r²SCAN predicts that monoclinic Ga2InBP4 (space group Pm, monoclinic) (keeping the InGa2BAs4 lattice) has a lowest optical phonon frequency at Γ (imaginary shown as negative) of 73.07 cm-1.
r²SCAN predicts that GaPTe2Se2 (space group P1) has a lowest optical phonon frequency at Γ (imaginary shown as negative) of 45.60 cm-1, an ε∞ (isotropic average) of 8.198 and a directionally averaged long-wavelength refractive index of 2.863.